Computed values

Calculations on the reaction Zn (adatom) + In (top layer) → Zn (top layer) + In (adatom) (incorporation of an adatom) on clean InAs (110) (1.57 nm² cell) with r2SCAN+rVV10 yield an average bond length between the Zn adatom and the host atoms of 2.59 angstrom and a bond length averaged over the top-layer Zn atom's bonds to the host lattice of 2.41 angstrom.